Computed values

Crystal, Symmetry, Case, Functional, Result
(010) orthorhombic Ta4V surface, Fmmm, film thickness 6.9 Å, PBE, density of states N(E) averaged over approximately E_F ± 0.2 eV 1.311 states/eV per atom
HfTi7Si8, Pm, "neutral Si vacancy (site 8 of 8), 32-atom cell", r2SCAN+rVV10, density of states N(E) averaged over approximately E_F ± 0.4 eV 0.490 states/eV per atom